DFT results

| Crystal | Symmetry | System | Theory | Remark | Result |
|---|---|---|---|---|---|
| (100) orthorhombic FeCoPt surface | Imm2, no. 44 | 3.9 Å film | GGA-PBEsol | - | net magnetic moment μ 1.77 μB/atom |
| Rh2Al5 | P63/mmc | - | WC | doubtful: it includes the strain energy of another functional's geometry | E<sub>f</sub> -0.75 eV per atom |
| Sr4BiP2 | I-42d | - | LDA | doubtful: it includes the strain energy of another functional's geometry | E<sub>f</sub> -0.99 eV per atom |
| Zn2SiO4 | I-42m | (101) surface, 12.1 Å film | BEEF-vdW | - | valence band maximum below the vacuum level 7.32 eV |
| CN | Pnnm | Ga substituting for N, 1 in 24 | GGA-PBEsol | - | substitution energy 5.99 eV |
| tetragonal VW<sub>4</sub>Si<sub>3</sub> | I4/mcm, no. 140 | - | MACE-MPA-0 (machine-learned potential) | without LO-TO splitting | highest-frequency Γ mode without LO–TO splitting 415 1/cm |
| triclinic InClBr<sub>2</sub> | P1, no. 1 | ultrathin sheet, 1 layer | HSE06+D3 | - | calculated bandgap 4.50 eV |
| trigonal Sr<sub>3</sub>TaAl<sub>2</sub>O<sub>9</sub> | P-3m1, no. 164 | Zn<sub>Al</sub>, 1 in 6 | r²SCAN | - | substitution energy 6.76 eV |
| hexagonal RhAl<sub>2</sub> | P-62m, no. 189 | - | r²SCAN | - | density of states N(E) averaged over approximately E<sub>F</sub> ± 0.2 eV 0.263 states/eV per atom |
| CsRbPtC2 | P3m1 | (11-20) surface, 8.2 Å film | HSE | - | calculated bandgap 1.10 eV |
| (110) tetragonal Mn<sub>2</sub>NiAl<sub>3</sub> surface | P4/mmm, no. 123 | 3.9 Å film | r²SCAN | - | calculated bandgap 0.00 eV |
| monoclinic Zr<sub>4</sub>SnSe<sub>10</sub> | C2/m, no. 12 | ultrathin sheet, 1 layer | MACE-MPA-0 (machine-learned potential) | doubtful: it includes the strain energy of another functional's geometry | E<sub>f</sub> -1.12 eV per atom |
| monoclinic InAl<sub>2</sub>NAs<sub>2</sub> | Cm, no. 8 | - | r²SCAN+rVV10 | - | density of states N(E) averaged over approximately E<sub>F</sub> ± 0.4 eV 0.054 states/eV per atom |
| (100) orthorhombic ordered Sn<sub>0.5</sub>Ge<sub>0.5</sub>Te surface | Fdd2, no. 43 | 15.1 Å film | MACE-MPA-0 (machine-learned potential) | - | surface energy 0.28 J/m^2 |
| orthorhombic LiH<sub>2</sub>SeI | Pmma, no. 51 | As<sub>Se</sub>, 1 in 8 | GGA-PBEsol | doubtful: the result may have an error that comes from the set-up or the analysis | maximum local spin moment 0.101 Bohr magnetons |
| orthorhombic MgScGaS<sub>4</sub> | Imma, no. 74 | P<sub>S</sub> (next to 1 Ga, 1 Mg and 2 Sc), 1 in 16 | vdW-DF2 | - | net spin magnetic moment per cell 1.046 Bohr magnetons; maximum local spin moment 0.322 Bohr magnetons |